Simulation summary

[r2SCAN+rVV10] bare Si(111), with adatoms and rest atoms (2×2), S atom (in SH; bonded to H, and to Si of the surface) of reacted H2S (split into SH (on Si) and H (on Si)), coverage 0.65 per nm² (remark: the real surface's full reconstruction is left out; other products may be lower): bond length S-H = 1.35 Å, bond length S-Si (to the surface) = 2.15 Å, height above the adsorbate-free surface's top heavy atom = 2.4 Å